First-principles data

| compound | symmetry | case | functional | remark | result |
|---|---|---|---|---|---|
| Pd2MnSn (111) | No. 225 | - | RPBE | - | O adsorption energy (RPBE) 0.81 eV; CO adsorption energy (RPBE) -0.44 eV; E_ads(O) − E_ads(CO) (RPBE) 1.25 eV |
| Pd4Pb | I4/m | (121) surface | RPBE | - | O adsorption energy (RPBE) 1.72 eV; OH adsorption energy (RPBE) 0.84 eV; E_ads(O) − E_ads(OH) (RPBE) 0.87 eV |
| IrTe2 | C2/m | (20-1) surface | RPBE | - | O adsorption energy (RPBE) 1.39 eV |
| YTa6Ru3 (001) | No. 123 | - | RPBE | - | O adsorption energy (RPBE) -2.01 eV |
| Ni3AgGe | P-3 | (0001) surface | RPBE | relaxed again to a volume 8% larger than its try's | O adsorption energy (RPBE) 2.25 eV; OOH adsorption energy (RPBE) 4.06 eV; E_ads(O) − E_ads(OOH) (RPBE) -1.81 eV |
| rhodium monotelluride (10-10) | No. 194 | - | RPBE | - | O adsorption energy (RPBE) 1.74 eV; CO adsorption energy (RPBE) -1.17 eV; E_ads(O) − E_ads(CO) (RPBE) 2.91 eV |
| MnAu4 (121) | No. 87 | - | RPBE | - | O adsorption energy (RPBE) 1.38 eV; OH adsorption energy (RPBE) 0.16 eV; E_ads(O) − E_ads(OH) (RPBE) 1.22 eV |
| BaAc2Pd2Pt | Cmcm | (010) surface | RPBE | - | O adsorption energy (RPBE) -0.66 eV |